Simulation summary

Within r²SCAN, DyPaN2Se in I4mm is found to have an ab-plane hole mass of 0.59 m_e and an effective mass of holes in the c direction of 1.2 m_e.

Within r2SCAN+rVV10, C17H16N2O in P1, triclinic is found to have a hole eff. mass (13° from a) of 2.2 m_e and a hole effective mass m_h* at 12° from [010] of 8.3 m_e.

Within r2SCAN+rVV10, C11H10Cl4N2Pd in P-1, triclinic is found to have a [10−1] hole mass of 3.1 m_e and a hole effective mass along a direction 7° from [1−11] of 28 m_e.

2H-TaS2 in P63/mmc, hexagonal was studied in r2SCAN+rVV10, where its ab-plane hole mass equals 1.1 m_e and its effective mass of holes in the c direction equals 4.6 m_e.

Within r2SCAN+rVV10, RbLaSe2 in P63/mmc is found to have an ab-plane hole mass of 1.8 m_e and an effective mass of holes in the c direction of 1.5 m_e.

SrYAl3O7 in Cmm2, orthorhombic was studied in r²SCAN, where its effective mass of holes in the c direction equals 2.8 m_e and its hole effective mass along [010] equals 7.3 m_e.

Within r²SCAN, SrAu2F8 in I422 is found to have an ab-plane hole mass of 3.5 m_e and an effective mass of holes in the c direction of 6.2 m_e.

Within r²SCAN, Sr2MgZn2Sn2(PO4)4 in P1, triclinic is found to have a hole effective mass along a direction 13° from [1−10] of 0.79 m_e and a hole eff. mass (19° from a) of 6.5 m_e.

YAgSe2 in R-3m was studied in r2SCAN+rVV10, where its ab-plane hole mass equals 0.56 m_e and its effective mass of holes in the c direction equals 0.68 m_e.

Li2Ni3F8 in C2/m, monoclinic was studied in r2SCAN+U, where its valence-band hole effective mass at an angle of 2° to c equals 3.2 m_e, its hole effective mass along [010] equals 3.7 m_e and its hole effective mass at 2 degrees from the direction perpendicular to the bc plane equals 24 m_e.

Within r²SCAN, SrSnSiS4 in P21/m, monoclinic is found to have a hole effective mass along [010] of 0.65 m_e, a hole effective mass along a direction 13° from [101] of 0.97 m_e and a hole effective mass along a direction 2° from [10−1] of 1.8 m_e.

Within r2SCAN+rVV10, Cs2TmNpSe4 in P2/m, monoclinic is found to have a hole effective mass along [010] of 0.30 m_e, a hole effective mass along a direction 16° from [101] of 7.6 m_e and a hole effective mass along a direction 6° from [10−1] of 25 m_e.

Within r²SCAN, YVN2 in P63/mmc is found to have an ab-plane hole mass of 0.46 m_e and an effective mass of holes in the c direction of 4.1 m_e.

LiTl(IO3)4 in P-1, triclinic was studied in r2SCAN+rVV10, where its hole effective mass at 30 degrees from the direction perpendicular to the bc plane equals 2.3 m_e, its hole effective mass along a direction 14° from [101] equals 4.1 m_e and its hole effective mass m_h* at 24° from the b* axis equals 7.7 m_e.

Within r²SCAN, BaTi3Nb4O17 in Cmcm is found to have a hole eff. mass (a direction) of 2.3 m_e and a hole effective mass along [010] of 2.4 m_e.

Within r²SCAN, H-type La2Si2O7 is found to have a hole effective mass m_h* at 18° from [010] of 5.9 m_e, a hole eff. mass (31° from a) of 22 m_e and a hole effective mass at 30° from the normal to the ab plane of 34 m_e.